PBEsol gives BeCo₃O₄ in I4̄2m, no. 121 (remark: not the ground state) a theoretical energy gap of 0.00 eV.
PBE+D3(BJ) gives Ga5Al3Se8 in P3m1 a theoretical energy gap of 1.01 eV.
HSE06 gives Li₂VSe₂ in P4̄m2, no. 115 a theoretical energy gap of 0.00 eV.
PBEsol+SOC gives NaCs₃H₄ in Pmmm, no. 47 a theoretical energy gap of 1.49 eV.